1. Ni2MnGa (space group I4/mmm), at 10 GPa: PBEsol+DMFT largest lasting moment of a d shell in the paramagnet 3.218 μB, largest instantaneous moment of a d shell 3.433 μB
2. Nb2WZr2C5 (space group #166): r2SCAN+SOC (remark: doubtful: it includes the strain energy of another functional's geometry) formation energy -0.69 eV per atom
3. PdCo2Fe (space group #156): PBEsol+DMFT largest lasting moment of a d shell in the paramagnet 2.228 μB, largest instantaneous moment of a d shell 2.607 μB
4. Pb2SnRh6Ti3 (space group #71): DFT (r2SCAN) density 11.23 g/cm³, mean distance to the nearest neighbour 2.746 Å, lattice constant a 4.144 Å, lattice constant b 7.420 Å, lattice constant c 12.44 Å, mean distance from the Pb site to its 12 nearest neighbours 2.849 Å